Relaxed structures from a DFT study of the etch step (*N)2(*NH)SiF + HF(g) + NH3(g) → (*N)(*NH)SiF2 + *NH + NH3(g) (HF breaking the Si-N back bond (to *N), with NH3 as the proton's relay) on amorphous Si3N4 with 4.3 NH2 and 4.3 NH per nm²

They can include metastable forms, forms that only their symmetry keeps from distorting, and reference structures, such as a clean host or a free molecule. Many lattices were held, and may come from another functional. Learned potentials proposed many of the starting structures, and made any amorphous part.

A slab (2 F, 30 H, 46 N and 31 Si atoms), relaxed in r2SCAN+rVV10 with the first 39 atoms held:
109
Lattice="10.7284 0 0 0.5929 10.8538 0 0 0 25" pbc="T T F"
H 2.188 4.547 6
H 5.754 2.33 6.18
H 10.494 4.261 6.169
H 3.997 7.335 6.398
H 6.981 8.052 6.418
H 3.483 2.948 6.589
H 6.258 10.457 6.727
H 5.228 4.859 6.786
Si 1.007 4.577 6.898
H 1.956 8.568 7.009
H 10.335 1.802 7.179
N 3.734 6.919 7.282
Si 5.192 1.868 7.478
N 3.711 2.662 7.536
N 8.811 6.255 7.483
H 2.967 10.382 7.474
N 5.474 0.144 7.553
H 8.732 0.884 7.606
H 11.187 8.916 7.608
N 0.959 6.191 7.706
Si 7.428 7.49 7.714
N 8.138 0.096 7.828
Si 4.791 5.75 7.882
Si 2.231 7.385 7.867
N 10.335 8.554 8.019
N 1.193 3.546 8.275
Si 10.277 6.88 8.401
N 3.258 10.443 8.433
Si 10.619 2.415 8.501
N 6.178 6.616 8.522
Si 6.697 0.455 8.707
N 6.376 2.136 8.839
Si 2.889 3.427 8.774
Si 9.291 9.658 8.783
Si 8.696 4.95 8.914
N 7.897 8.588 8.904
N 9.094 3.269 8.985
N 3.942 4.813 9.137
N 2.371 7.853 9.543
Si 2.256 0.796 9.613
N 0.538 1.141 9.565
Si 3.485 9.257 9.633
Si 7.497 3.033 9.821
N 9.803 5.962 9.782
N 7.273 4.741 9.888
N 3.077 2.266 10.001
N 4.98 8.638 10.024
Si 6.642 8.914 10.044
Si 6.427 6.205 10.218
N 7.103 10.533 10.344
N 9.643 10.525 10.318
Si 3.926 5.093 10.822
N 3.409 10.56 10.803
Si 10.523 0.27 10.906
Si 1.967 7.067 11.113
N 7.035 7.59 11.097
N 5.01 6.281 11.238
N 2.305 5.338 11.292
N 7.772 2.44 11.432
Si 10.019 5.753 11.444
Si 8.427 10.321 11.519
Si 3.65 2.457 11.621
N 4.656 3.791 11.622
Si 4.723 7.937 11.642
N 0.956 9.677 11.613
N 10.511 4.112 11.802
N 11.107 7.05 11.762
N 4.731 1.263 12.214
N 3.04 7.99 12.154
Si 4.368 10.694 12.239
N 10.486 1.365 12.278
Si 9.42 2.774 12.286
Si 6.45 1.712 12.442
Si 1.424 4.248 12.375
Si 10.621 8.572 12.427
N 8.943 8.846 12.36
H 5.024 4.089 12.518
N 8.715 6.014 12.509
N 2.233 2.715 12.588
Si 7.892 7.492 12.573
N 5.279 9.287 12.598
Si 2.134 9.358 12.84
N 7.377 0.379 12.905
H 8.532 5.253 13.163
Si 1.282 1.409 13.251
N 2.939 10.824 13.312
H 5.525 9.203 13.58
F 6.255 2.709 13.71
H 7.725 10.664 13.713
N 8.951 3.303 13.857
N 0.849 8.812 13.877
N 1.308 4.856 14.006
N 7.003 7.458 14.033
H 0.829 5.748 14.076
H 8.319 2.745 14.413
H 9.738 3.616 14.414
H 2.201 4.948 14.48
H 7.095 6.626 14.597
H 0.939 8.156 14.639
H 6.889 8.277 14.62
N 1.001 1.811 14.899
H 4.615 1.876 14.949
H 0.904 2.806 15.073
F 6.341 10.092 15.187
H 3.3 0.939 15.255
H 5.054 0.085 15.379
H 0.286 1.289 15.391
N 4.264 1.127 15.543
H 4.251 1.461 16.501

A slab (2 F, 30 H, 46 N and 31 Si atoms), relaxed in r2SCAN+rVV10 with the first 39 atoms held:
109
Lattice="10.7284 0 0 0.5929 10.8538 0 0 0 25" pbc="T T F"
H 2.188 4.547 6
H 5.754 2.33 6.18
H 10.494 4.261 6.169
H 3.997 7.335 6.398
H 6.981 8.052 6.418
H 3.483 2.948 6.589
H 6.258 10.457 6.727
H 5.228 4.859 6.786
Si 1.007 4.577 6.898
H 1.956 8.568 7.009
H 10.335 1.802 7.179
N 3.734 6.919 7.282
Si 5.192 1.868 7.478
N 3.711 2.662 7.536
N 8.811 6.255 7.483
H 2.967 10.382 7.474
N 5.474 0.144 7.553
H 8.732 0.884 7.606
H 11.187 8.916 7.608
N 0.959 6.191 7.706
Si 7.428 7.49 7.714
N 8.138 0.096 7.828
Si 4.791 5.75 7.882
Si 2.231 7.385 7.867
N 10.335 8.554 8.019
N 1.193 3.546 8.275
Si 10.277 6.88 8.401
N 3.258 10.443 8.433
Si 10.619 2.415 8.501
N 6.178 6.616 8.522
Si 6.697 0.455 8.707
N 6.376 2.136 8.839
Si 2.889 3.427 8.774
Si 9.291 9.658 8.783
Si 8.696 4.95 8.914
N 7.897 8.588 8.904
N 9.094 3.269 8.985
N 3.942 4.813 9.137
N 2.371 7.853 9.543
Si 2.21 0.774 9.621
N 0.492 1.081 9.58
Si 3.513 9.247 9.628
Si 7.54 2.992 9.782
N 9.826 5.94 9.773
N 3.058 2.236 10.013
N 7.297 4.713 9.954
N 5.031 8.667 10.065
Si 6.729 8.966 10.143
Si 6.472 6.228 10.219
N 7.027 10.669 10.292
N 9.589 10.43 10.391
Si 3.968 5.051 10.839
N 3.31 10.514 10.827
Si 10.52 0.097 10.949
Si 1.929 7.037 11.113
N 7.121 7.599 11.142
N 8.088 2.143 11.193
Si 7.737 0.404 11.261
N 2.338 5.301 11.291
N 5.064 6.247 11.254
Si 10.015 5.677 11.438
N 4.628 3.713 11.639
Si 4.716 7.901 11.638
Si 3.637 2.375 11.652
N 10.557 4.024 11.73
N 11.086 6.95 11.833
N 0.855 9.522 11.766
Si 9.53 2.651 12.178
N 3.034 7.918 12.154
N 10.522 1.236 12.283
Si 1.447 4.193 12.32
Si 4.199 10.573 12.303
N 4.54 1.132 12.405
H 5.286 3.884 12.383
H 8.017 5.029 12.406
N 8.662 5.809 12.478
N 2.19 2.629 12.604
N 5.219 9.233 12.64
Si 7.891 7.351 12.685
Si 10.545 8.406 12.687
N 7.316 0.245 12.922
Si 2.083 9.209 12.932
N 8.961 8.541 13.072
Si 1.254 1.287 13.251
H 8.17 10.145 13.28
Si 5.899 0.999 13.429
N 2.845 10.699 13.39
H 5.47 9.016 13.6
N 9.085 3.053 13.805
F 6.141 2.513 13.949
H 8.866 4.035 13.941
N 1.481 4.942 13.939
H 1.582 5.952 13.85
H 6.13 6.297 13.9
N 6.684 7.144 13.935
N 0.947 8.597 14.032
H 8.354 2.483 14.212
H 0.602 4.791 14.433
F 5.426 0.288 14.784
H 3.889 2.919 14.839
H 2.604 4.087 14.823
H 1.047 7.981 14.822
N 0.879 1.668 14.921
H 7.065 7.251 14.868
H 10.744 2.219 14.967
H 0.73 0.808 15.442
H 2.298 2.527 15.357
N 3.086 3.266 15.36
H 3.367 3.522 16.301

A slab (2 F, 30 H, 46 N and 31 Si atoms), relaxed in r2SCAN+rVV10 with the first 39 atoms held:
109
Lattice="10.7284 0 0 0.5929 10.8538 0 0 0 25" pbc="T T F"
H 2.188 4.547 6
H 5.754 2.33 6.18
H 10.494 4.261 6.169
H 3.997 7.335 6.398
H 6.981 8.052 6.418
H 3.483 2.948 6.589
H 6.258 10.457 6.727
H 5.228 4.859 6.786
Si 1.007 4.577 6.898
H 1.956 8.568 7.009
H 10.335 1.802 7.179
N 3.734 6.919 7.282
Si 5.192 1.868 7.478
N 3.711 2.662 7.536
N 8.811 6.255 7.483
H 2.967 10.382 7.474
N 5.474 0.144 7.553
H 8.732 0.884 7.606
H 11.187 8.916 7.608
N 0.959 6.191 7.706
Si 7.428 7.49 7.714
N 8.138 0.096 7.828
Si 4.791 5.75 7.882
Si 2.231 7.385 7.867
N 10.335 8.554 8.019
N 1.193 3.546 8.275
Si 10.277 6.88 8.401
N 3.258 10.443 8.433
Si 10.619 2.415 8.501
N 6.178 6.616 8.522
Si 6.697 0.455 8.707
N 6.376 2.136 8.839
Si 2.889 3.427 8.774
Si 9.291 9.658 8.783
Si 8.696 4.95 8.914
N 7.897 8.588 8.904
N 9.094 3.269 8.985
N 3.942 4.813 9.137
N 2.371 7.853 9.543
Si 2.266 0.796 9.614
N 0.548 1.139 9.561
Si 3.485 9.266 9.636
N 9.807 5.958 9.784
Si 7.51 3.014 9.872
N 7.279 4.74 9.914
N 3.098 2.247 9.99
N 4.972 8.623 9.986
Si 6.627 8.924 10.027
Si 6.407 6.192 10.213
N 7.08 10.539 10.341
N 9.657 10.513 10.291
Si 3.882 5.11 10.812
N 3.468 10.59 10.819
Si 10.53 0.263 10.89
Si 1.947 7.077 11.098
N 6.977 7.603 11.113
N 2.257 5.354 11.248
N 4.994 6.275 11.244
Si 10.027 5.744 11.45
N 7.881 2.45 11.472
Si 8.426 10.36 11.466
Si 3.589 2.467 11.626
N 4.552 3.797 11.585
Si 4.718 7.945 11.609
N 0.973 9.67 11.593
N 10.513 4.123 11.84
N 11.092 7.056 11.763
N 3.036 7.992 12.138
N 10.492 1.329 12.263
Si 9.477 2.745 12.279
N 8.953 8.861 12.325
Si 4.344 10.698 12.322
H 5.074 4.048 12.411
Si 1.445 4.266 12.387
Si 10.624 8.582 12.403
N 4.658 1.359 12.544
N 2.146 2.678 12.541
N 8.728 6.044 12.53
Si 7.908 7.533 12.528
N 5.251 9.291 12.595
H 8.16 5.25 12.805
Si 2.127 9.342 12.844
N 7.491 0.388 12.86
Si 6.673 1.889 12.892
Si 1.246 1.366 13.254
F 6.423 3.492 13.259
N 2.913 10.8 13.343
H 5.838 9.151 13.414
H 4.346 1.731 13.562
H 8.04 10.673 13.695
N 1.673 4.967 13.947
N 0.83 8.807 13.868
N 9.161 3.02 13.968
H 1.42 5.942 14.043
N 7.022 7.678 14.016
H 8.898 3.957 14.244
H 6.337 6.956 14.214
F 6.466 1.647 14.547
H 8.619 2.348 14.501
H 0.908 8.137 14.62
H 3.823 3.506 14.732
H 1.328 4.434 14.737
H 7.62 7.774 14.829
N 0.904 1.679 14.912
N 3.902 2.512 14.934
H 10.776 2.21 15.05
H 2.991 2.226 15.294
H 0.881 0.835 15.471
H 4.628 2.374 15.626

A slab (2 F, 30 H, 46 N and 31 Si atoms), relaxed in r2SCAN+rVV10 with the first 39 atoms held:
109
Lattice="10.7284 0 0 0.5929 10.8538 0 0 0 25" pbc="T T F"
H 2.188 4.547 6
H 5.754 2.33 6.18
H 10.494 4.261 6.169
H 3.997 7.335 6.398
H 6.981 8.052 6.418
H 3.483 2.948 6.589
H 6.258 10.457 6.727
H 5.228 4.859 6.786
Si 1.007 4.577 6.898
H 1.956 8.568 7.009
H 10.335 1.802 7.179
N 3.734 6.919 7.282
Si 5.192 1.868 7.478
N 3.711 2.662 7.536
N 8.811 6.255 7.483
H 2.967 10.382 7.474
N 5.474 0.144 7.553
H 8.732 0.884 7.606
H 11.187 8.916 7.608
N 0.959 6.191 7.706
Si 7.428 7.49 7.714
N 8.138 0.096 7.828
Si 4.791 5.75 7.882
Si 2.231 7.385 7.867
N 10.335 8.554 8.019
N 1.193 3.546 8.275
Si 10.277 6.88 8.401
N 3.258 10.443 8.433
Si 10.619 2.415 8.501
N 6.178 6.616 8.522
Si 6.697 0.455 8.707
N 6.376 2.136 8.839
Si 2.889 3.427 8.774
Si 9.291 9.658 8.783
Si 8.696 4.95 8.914
N 7.897 8.588 8.904
N 9.094 3.269 8.985
N 3.942 4.813 9.137
N 2.371 7.853 9.543
N 0.53 1.109 9.52
Si 2.249 0.789 9.61
Si 3.477 9.26 9.629
N 9.805 5.959 9.776
Si 7.524 3.015 9.875
N 7.277 4.738 9.914
N 3.047 2.252 10.008
N 4.968 8.626 10.008
Si 6.632 8.923 10.041
Si 6.416 6.198 10.21
N 7.082 10.54 10.346
N 9.645 10.529 10.306
Si 3.931 5.084 10.828
N 3.37 10.544 10.818
Si 10.551 0.235 10.871
Si 1.951 7.082 11.104
N 7.019 7.588 11.091
N 2.324 5.374 11.301
N 5.017 6.273 11.259
Si 10.037 5.775 11.432
N 8.079 2.537 11.458
Si 8.405 10.419 11.491
Si 3.615 2.437 11.635
N 4.611 3.754 11.566
Si 4.683 7.934 11.624
N 0.928 9.655 11.626
N 11.085 7.073 11.746
N 10.616 4.186 11.801
Si 9.678 2.784 12.069
N 10.636 1.364 12.193
N 3.007 7.989 12.163
H 5.235 3.93 12.338
Si 4.251 10.647 12.31
N 4.51 1.229 12.419
Si 1.499 4.315 12.43
Si 10.574 8.581 12.415
N 8.907 8.893 12.361
N 8.756 6.048 12.541
Si 7.896 7.533 12.529
N 2.224 2.763 12.634
N 5.211 9.26 12.607
H 8.153 5.261 12.761
N 7.569 0.487 12.899
Si 2.067 9.32 12.882
Si 7.441 2.154 13.234
Si 1.32 1.407 13.262
F 6.588 3.567 13.303
H 4.53 1.533 13.419
H 5.766 9.141 13.448
N 2.847 10.765 13.385
H 8.064 10.743 13.711
N 9.046 2.847 13.771
N 0.769 8.766 13.892
N 1.353 4.943 14.046
N 6.988 7.617 14.008
H 0.824 5.807 14.1
H 8.954 3.777 14.173
H 6.318 6.873 14.171
H 9.648 2.289 14.399
H 2.24 5.099 14.515
H 0.849 8.072 14.621
F 6.922 1.83 14.791
H 7.571 7.702 14.833
N 0.766 1.81 14.854
H 4.318 3.251 15.102
N 4.214 2.246 15.19
H 1.003 2.739 15.186
H 0.876 1.107 15.57
H 3.333 2.057 15.653
H 4.986 1.919 15.758

A slab (2 F, 30 H, 46 N and 31 Si atoms), relaxed in r2SCAN+rVV10 with the first 39 atoms held:
109
Lattice="10.7284 0 0 0.5929 10.8538 0 0 0 25" pbc="T T F"
H 2.188 4.547 6
H 5.754 2.33 6.18
H 10.494 4.261 6.169
H 3.997 7.335 6.398
H 6.981 8.052 6.418
H 3.483 2.948 6.589
H 6.258 10.457 6.727
H 5.228 4.859 6.786
Si 1.007 4.577 6.898
H 1.956 8.568 7.009
H 10.335 1.802 7.179
N 3.734 6.919 7.282
Si 5.192 1.868 7.478
N 3.711 2.662 7.536
N 8.811 6.255 7.483
H 2.967 10.382 7.474
N 5.474 0.144 7.553
H 8.732 0.884 7.606
H 11.187 8.916 7.608
N 0.959 6.191 7.706
Si 7.428 7.49 7.714
N 8.138 0.096 7.828
Si 4.791 5.75 7.882
Si 2.231 7.385 7.867
N 10.335 8.554 8.019
N 1.193 3.546 8.275
Si 10.277 6.88 8.401
N 3.258 10.443 8.433
Si 10.619 2.415 8.501
N 6.178 6.616 8.522
Si 6.697 0.455 8.707
N 6.376 2.136 8.839
Si 2.889 3.427 8.774
Si 9.291 9.658 8.783
Si 8.696 4.95 8.914
N 7.897 8.588 8.904
N 9.094 3.269 8.985
N 3.942 4.813 9.137
N 2.371 7.853 9.543
Si 2.256 0.796 9.612
N 0.537 1.142 9.565
Si 3.484 9.258 9.633
Si 7.497 3.033 9.821
N 9.802 5.963 9.782
N 7.274 4.741 9.89
N 3.077 2.266 10.001
N 4.98 8.639 10.025
Si 6.641 8.914 10.044
Si 6.426 6.205 10.218
N 7.103 10.533 10.344
N 9.643 10.525 10.317
Si 3.926 5.092 10.823
N 3.407 10.56 10.803
Si 10.522 0.27 10.906
Si 1.967 7.065 11.112
N 7.031 7.592 11.099
N 5.01 6.279 11.24
N 2.305 5.336 11.292
N 7.772 2.441 11.432
Si 10.019 5.752 11.444
Si 8.427 10.321 11.518
Si 3.648 2.456 11.622
N 4.656 3.79 11.622
Si 4.724 7.936 11.641
N 0.956 9.678 11.613
N 10.509 4.111 11.799
N 11.107 7.049 11.76
N 4.729 1.262 12.215
N 3.041 7.989 12.152
Si 4.367 10.694 12.239
N 10.485 1.364 12.278
Si 9.419 2.772 12.286
Si 6.45 1.712 12.441
Si 1.421 4.246 12.375
Si 10.623 8.572 12.426
N 8.944 8.846 12.358
H 5.021 4.087 12.52
N 8.717 6.016 12.51
N 2.231 2.714 12.59
Si 7.893 7.494 12.573
N 5.278 9.286 12.6
Si 2.134 9.356 12.839
N 7.377 0.379 12.904
H 8.526 5.251 13.158
Si 1.281 1.407 13.252
N 2.938 10.823 13.311
H 5.52 9.199 13.582
F 6.255 2.709 13.71
H 7.726 10.668 13.714
N 8.95 3.301 13.856
N 0.85 8.809 13.876
N 1.298 4.85 14.007
N 7.007 7.466 14.035
H 0.827 5.747 14.077
H 8.323 2.744 14.418
H 9.731 3.633 14.41
H 2.185 4.926 14.494
H 7.103 6.639 14.606
H 0.941 8.149 14.635
H 6.9 8.29 14.617
N 0.996 1.797 14.901
H 4.599 1.869 14.932
H 0.868 2.788 15.08
H 3.305 0.907 15.246
F 6.369 10.1 15.197
H 5.075 0.087 15.381
H 0.293 1.254 15.387
N 4.265 1.118 15.534
H 4.241 1.465 16.487

A slab (2 F, 30 H, 46 N and 31 Si atoms), relaxed in r2SCAN+rVV10 with the first 39 atoms held:
109
Lattice="10.7284 0 0 0.5929 10.8538 0 0 0 25" pbc="T T F"
H 2.188 4.547 6
H 5.754 2.33 6.18
H 10.494 4.261 6.169
H 3.997 7.335 6.398
H 6.981 8.052 6.418
H 3.483 2.948 6.589
H 6.258 10.457 6.727
H 5.228 4.859 6.786
Si 1.007 4.577 6.898
H 1.956 8.568 7.009
H 10.335 1.802 7.179
N 3.734 6.919 7.282
Si 5.192 1.868 7.478
N 3.711 2.662 7.536
N 8.811 6.255 7.483
H 2.967 10.382 7.474
N 5.474 0.144 7.553
H 8.732 0.884 7.606
H 11.187 8.916 7.608
N 0.959 6.191 7.706
Si 7.428 7.49 7.714
N 8.138 0.096 7.828
Si 4.791 5.75 7.882
Si 2.231 7.385 7.867
N 10.335 8.554 8.019
N 1.193 3.546 8.275
Si 10.277 6.88 8.401
N 3.258 10.443 8.433
Si 10.619 2.415 8.501
N 6.178 6.616 8.522
Si 6.697 0.455 8.707
N 6.376 2.136 8.839
Si 2.889 3.427 8.774
Si 9.291 9.658 8.783
Si 8.696 4.95 8.914
N 7.897 8.588 8.904
N 9.094 3.269 8.985
N 3.942 4.813 9.137
N 2.371 7.853 9.543
Si 2.253 0.796 9.612
N 0.534 1.138 9.564
Si 3.482 9.257 9.632
Si 7.493 3.036 9.817
N 9.806 5.959 9.784
N 7.27 4.742 9.88
N 3.075 2.264 10.001
N 4.98 8.641 10.025
Si 6.642 8.913 10.043
Si 6.427 6.204 10.218
N 7.101 10.533 10.345
N 9.64 10.512 10.318
Si 3.919 5.096 10.823
N 3.399 10.558 10.807
Si 10.512 0.269 10.901
Si 1.964 7.07 11.108
N 7.035 7.591 11.098
N 5.011 6.28 11.238
N 2.294 5.345 11.269
N 7.76 2.456 11.43
Si 10.031 5.745 11.449
Si 8.424 10.316 11.521
Si 3.634 2.454 11.627
N 4.63 3.796 11.642
Si 4.722 7.935 11.639
N 0.956 9.689 11.626
N 10.529 4.107 11.816
N 11.107 7.057 11.762
N 3.04 7.995 12.149
N 4.728 1.262 12.206
Si 4.37 10.695 12.232
N 10.452 1.364 12.266
Si 9.406 2.791 12.281
Si 6.444 1.717 12.434
Si 1.455 4.265 12.393
Si 10.623 8.574 12.434
N 8.944 8.848 12.374
N 8.705 5.997 12.489
N 2.21 2.689 12.588
H 4.953 4.1 12.555
Si 7.902 7.483 12.57
N 5.276 9.287 12.601
Si 2.139 9.358 12.846
N 7.371 0.383 12.894
Si 1.237 1.401 13.216
H 8.605 5.282 13.211
N 2.945 10.836 13.325
H 5.576 9.158 13.56
F 6.241 2.7 13.713
H 7.772 10.691 13.73
N 8.93 3.295 13.86
N 1.606 4.985 13.949
N 0.856 8.811 13.883
H 1.321 5.952 14.037
N 7.024 7.478 14.035
H 8.179 2.812 14.332
H 9.728 3.373 14.482
H 6.932 6.606 14.533
H 0.941 8.157 14.649
H 1.28 4.439 14.736
H 7.031 8.27 14.667
N 0.706 1.819 14.808
H 3.523 0.58 14.986
H 4.65 1.782 15.009
H 10.62 1.293 15.107
F 6.702 10.093 15.315
H 5.947 10.832 15.418
N 4.348 0.935 15.484
H 1.408 1.764 15.535
H 4.096 1.167 16.438

A slab (2 F, 30 H, 46 N and 31 Si atoms), relaxed in r2SCAN+rVV10 with the first 39 atoms held:
109
Lattice="10.7284 0 0 0.5929 10.8538 0 0 0 25" pbc="T T F"
H 2.188 4.547 6
H 5.754 2.33 6.18
H 10.494 4.261 6.169
H 3.997 7.335 6.398
H 6.981 8.052 6.418
H 3.483 2.948 6.589
H 6.258 10.457 6.727
H 5.228 4.859 6.786
Si 1.007 4.577 6.898
H 1.956 8.568 7.009
H 10.335 1.802 7.179
N 3.734 6.919 7.282
Si 5.192 1.868 7.478
N 3.711 2.662 7.536
N 8.811 6.255 7.483
H 2.967 10.382 7.474
N 5.474 0.144 7.553
H 8.732 0.884 7.606
H 11.187 8.916 7.608
N 0.959 6.191 7.706
Si 7.428 7.49 7.714
N 8.138 0.096 7.828
Si 4.791 5.75 7.882
Si 2.231 7.385 7.867
N 10.335 8.554 8.019
N 1.193 3.546 8.275
Si 10.277 6.88 8.401
N 3.258 10.443 8.433
Si 10.619 2.415 8.501
N 6.178 6.616 8.522
Si 6.697 0.455 8.707
N 6.376 2.136 8.839
Si 2.889 3.427 8.774
Si 9.291 9.658 8.783
Si 8.696 4.95 8.914
N 7.897 8.588 8.904
N 9.094 3.269 8.985
N 3.942 4.813 9.137
N 2.371 7.853 9.543
Si 2.253 0.796 9.613
N 0.534 1.139 9.567
Si 3.483 9.256 9.632
Si 7.494 3.036 9.817
N 9.807 5.958 9.784
N 7.27 4.741 9.88
N 3.074 2.264 10
N 4.979 8.64 10.025
Si 6.642 8.913 10.044
Si 6.429 6.205 10.218
N 7.101 10.532 10.345
N 9.639 10.512 10.318
Si 3.921 5.096 10.823
N 3.4 10.557 10.807
Si 10.512 0.267 10.902
Si 1.964 7.07 11.107
N 7.039 7.59 11.097
N 5.012 6.28 11.24
N 2.296 5.346 11.27
N 7.761 2.456 11.431
Si 10.031 5.743 11.449
Si 8.424 10.314 11.521
Si 3.637 2.455 11.625
N 4.634 3.796 11.64
Si 4.72 7.936 11.639
N 0.956 9.686 11.624
N 10.53 4.106 11.818
N 11.106 7.056 11.761
N 3.038 7.995 12.149
N 4.728 1.262 12.206
Si 4.368 10.696 12.233
N 10.454 1.362 12.269
Si 9.406 2.79 12.285
Si 6.445 1.716 12.434
Si 1.457 4.267 12.394
Si 10.623 8.573 12.434
N 8.943 8.847 12.376
N 8.702 5.993 12.487
N 2.213 2.693 12.585
H 4.957 4.098 12.553
Si 7.903 7.482 12.57
N 5.273 9.288 12.6
Si 2.137 9.359 12.845
N 7.371 0.382 12.894
Si 1.24 1.407 13.214
H 8.611 5.285 13.216
N 2.942 10.837 13.323
H 5.585 9.156 13.556
F 6.24 2.698 13.714
H 7.777 10.689 13.731
N 8.93 3.288 13.864
N 1.611 4.994 13.947
N 0.854 8.813 13.883
H 1.355 5.97 14.014
N 7.027 7.484 14.035
H 8.175 2.804 14.329
H 9.731 3.34 14.486
H 6.89 6.61 14.521
H 1.244 4.472 14.733
H 0.936 8.167 14.655
H 7.044 8.271 14.672
N 0.727 1.856 14.804
H 3.513 0.568 14.995
H 4.641 1.77 15
H 10.698 1.288 15.167
F 6.707 10.095 15.318
H 5.947 10.827 15.419
N 4.342 0.927 15.484
H 1.463 1.896 15.499
H 4.098 1.166 16.439

A slab (2 F, 27 H, 45 N and 31 Si atoms), relaxed in r2SCAN+rVV10 with the first 39 atoms held:
105
Lattice="10.7284 0 0 0.5929 10.8538 0 0 0 25" pbc="T T F"
H 2.188 4.547 6
H 5.754 2.33 6.18
H 10.494 4.261 6.169
H 3.997 7.335 6.398
H 6.981 8.052 6.418
H 3.483 2.948 6.589
H 6.258 10.457 6.727
H 5.228 4.859 6.786
Si 1.007 4.577 6.898
H 1.956 8.568 7.009
H 10.335 1.802 7.179
N 3.734 6.919 7.282
Si 5.192 1.868 7.478
N 3.711 2.662 7.536
N 8.811 6.255 7.483
H 2.967 10.382 7.474
N 5.474 0.144 7.553
H 8.732 0.884 7.606
H 11.187 8.916 7.608
N 0.959 6.191 7.706
Si 7.428 7.49 7.714
N 8.138 0.096 7.828
Si 4.791 5.75 7.882
Si 2.231 7.385 7.867
N 10.335 8.554 8.019
N 1.193 3.546 8.275
Si 10.277 6.88 8.401
N 3.258 10.443 8.433
Si 10.619 2.415 8.501
N 6.178 6.616 8.522
Si 6.697 0.455 8.707
N 6.376 2.136 8.839
Si 2.889 3.427 8.774
Si 9.291 9.658 8.783
Si 8.696 4.95 8.914
N 7.897 8.588 8.904
N 9.094 3.269 8.985
N 3.942 4.813 9.137
N 2.371 7.853 9.543
Si 2.23 0.791 9.616
N 0.514 1.139 9.574
Si 3.463 9.254 9.632
Si 7.531 3.034 9.787
N 9.806 5.943 9.781
N 7.252 4.733 9.859
N 3.074 2.245 10.011
Si 6.625 8.901 10.038
N 4.955 8.634 10.05
Si 6.422 6.192 10.214
N 7.043 10.532 10.342
N 9.596 10.563 10.326
Si 3.939 5.054 10.837
N 3.323 10.533 10.813
Si 10.491 0.273 10.923
Si 1.949 7.051 11.092
N 7.032 7.577 11.081
N 8.072 2.553 11.349
N 2.32 5.338 11.277
N 5.014 6.254 11.253
Si 10.039 5.735 11.447
Si 8.341 10.391 11.5
N 4.645 3.728 11.632
Si 4.667 7.903 11.643
N 0.892 9.664 11.622
Si 3.62 2.409 11.657
N 11.086 7.058 11.715
N 10.61 4.143 11.852
H 7.315 2.627 12.02
N 2.983 7.97 12.166
N 10.49 1.353 12.306
Si 9.536 2.829 12.279
N 8.883 8.897 12.346
Si 4.171 10.587 12.297
N 4.52 1.135 12.366
Si 1.517 4.279 12.436
Si 10.545 8.556 12.382
H 5.046 4.004 12.521
N 8.711 6.019 12.49
Si 7.884 7.5 12.549
N 2.208 2.675 12.615
N 5.194 9.235 12.65
N 7.266 0.384 12.934
Si 2.017 9.296 12.884
H 8.622 5.314 13.224
Si 1.241 1.388 13.274
Si 5.811 1.084 13.434
N 2.807 10.745 13.377
H 5.291 9.019 13.636
H 7.807 0.034 13.719
N 8.931 3.287 13.835
F 6.077 2.586 13.939
N 0.719 8.741 13.878
N 1.72 5.021 13.968
H 1.569 6.019 14.032
N 7.019 7.509 14.037
H 8.128 2.804 14.212
H 9.662 3.325 14.538
H 6.987 6.655 14.575
H 0.77 8.058 14.619
H 7.118 8.307 14.648
F 5.405 0.342 14.791
H 1.377 4.538 14.787
N 0.762 1.891 14.858
H 10.776 1.304 15.276
H 1.54 1.939 15.508

A slab (2 F, 27 H, 45 N and 31 Si atoms), relaxed in r2SCAN+rVV10 with the first 39 atoms held:
105
Lattice="10.7284 0 0 0.5929 10.8538 0 0 0 25" pbc="T T F"
H 2.188 4.547 6
H 5.754 2.33 6.18
H 10.494 4.26 6.169
H 3.997 7.335 6.398
H 6.981 8.052 6.418
H 3.483 2.948 6.589
H 6.258 10.457 6.727
H 5.228 4.858 6.786
Si 1.007 4.578 6.898
H 1.956 8.568 7.009
H 10.335 1.802 7.178
N 3.734 6.919 7.282
Si 5.192 1.868 7.478
N 3.711 2.662 7.536
N 8.811 6.255 7.483
H 2.967 10.382 7.474
N 5.474 0.144 7.553
H 8.732 0.884 7.606
H 11.187 8.916 7.608
N 0.959 6.191 7.706
Si 7.428 7.49 7.714
N 8.138 0.096 7.828
Si 4.791 5.75 7.882
Si 2.231 7.385 7.867
N 10.335 8.554 8.019
N 1.193 3.546 8.276
Si 10.277 6.88 8.401
N 3.258 10.443 8.433
Si 10.619 2.415 8.501
N 6.178 6.616 8.522
Si 6.696 0.455 8.708
N 6.376 2.136 8.84
Si 2.89 3.427 8.774
Si 9.291 9.658 8.783
Si 8.696 4.95 8.914
N 7.897 8.588 8.904
N 9.094 3.269 8.985
N 3.942 4.813 9.137
N 2.371 7.853 9.543
Si 2.23 0.791 9.616
N 0.514 1.139 9.574
Si 3.463 9.255 9.632
Si 7.531 3.034 9.787
N 9.806 5.943 9.781
N 7.252 4.733 9.859
N 3.075 2.245 10.01
Si 6.625 8.9 10.038
N 4.955 8.636 10.052
Si 6.422 6.192 10.214
N 7.043 10.532 10.342
N 9.597 10.563 10.325
Si 3.939 5.054 10.836
N 3.322 10.533 10.813
Si 10.491 0.272 10.923
Si 1.95 7.05 11.092
N 7.032 7.576 11.081
N 8.071 2.553 11.349
N 2.32 5.337 11.277
N 5.013 6.254 11.252
Si 10.039 5.735 11.448
Si 8.341 10.39 11.5
N 4.645 3.728 11.632
Si 4.668 7.903 11.644
N 0.893 9.663 11.621
Si 3.621 2.409 11.656
N 11.087 7.058 11.715
N 10.609 4.142 11.853
H 7.314 2.627 12.02
N 2.984 7.968 12.167
N 10.49 1.352 12.306
Si 9.536 2.828 12.279
N 8.883 8.896 12.343
Si 4.171 10.587 12.296
N 4.52 1.135 12.365
Si 1.516 4.278 12.435
Si 10.545 8.555 12.381
H 5.045 4.005 12.522
N 8.713 6.019 12.493
Si 7.883 7.499 12.549
N 2.208 2.674 12.613
N 5.194 9.234 12.654
N 7.265 0.383 12.934
Si 2.017 9.295 12.883
H 8.618 5.311 13.223
Si 1.241 1.387 13.274
Si 5.811 1.085 13.434
N 2.808 10.744 13.377
H 5.263 9.018 13.643
H 7.807 0.034 13.72
N 8.93 3.286 13.835
F 6.077 2.588 13.939
N 0.718 8.74 13.877
N 1.721 5.019 13.967
H 1.586 6.018 14.032
N 7.013 7.501 14.033
H 8.124 2.808 14.211
H 9.659 3.324 14.54
H 7.016 6.655 14.584
H 0.768 8.056 14.618
H 7.077 8.311 14.634
F 5.405 0.347 14.793
H 1.377 4.538 14.787
N 0.763 1.89 14.858
H 10.776 1.305 15.276
H 1.541 1.937 15.507
